DFT results

orthorhombic BiAlSe3 (space group #40) | r²SCAN+rVV10 | relative mass loss Δm/m0 for the first Se removal step: 4.2 %